r2SCAN+rVV10 run on CuHgI2 (P2/m) finished: average volume per atom = 32.5 Å³ per atom
r²SCAN run on Sr2MgPt4Si3 (P-4m2) finished: average Bader volume of Sr = 17.1 Å³, average Bader volume of Mg = 5.9 Å³, average Bader volume of Pt = 26.5 Å³, average Bader volume of Si = 14.4 Å³
r2SCAN+rVV10 run on Ac4SbBr5 (C2/m) finished: average volume per atom = 37.5 Å³ per atom
r²SCAN run on Sc3P2Te (P63/mmc) finished: per-atom electron population of the occupied Sc(3d) states = 1.9, occupied Sc 3d band center relative to the Fermi level = -2.97 eV, per-atom electron population of the occupied P(3p) states = 4.1, occupied P 3p band center relative to the Fermi level = -3.27 eV, per-atom electron population of the occupied Te(5s) states = 1.7, occupied Te 5s band center relative to the Fermi level = -12.17 eV